We ran r²SCAN+rVV10 on a free-standing ZrO2 slab (parent phase: monoclinic P21/c, orientation: (001), cation layers: 6) (2×1 supercell, non-passivated, 1 Al_Zr and 1 F_O in each 54 Å² cell, dopants placed in the interior (middle) layers) (remark: not checked against measurements) and found that its effective coordination number averaged over Al sites is 5.1, its average nearest-neighbor bond length of Al is 1.907 angstrom, its average atoms-in-molecules (AIM) charge on aluminum is 2.52 e, its average number of cation neighbors of F is 2, its average nearest-neighbor bond length of F is 2.260 angstrom and its average atoms-in-molecules (AIM) charge on fluorine is -0.83 e.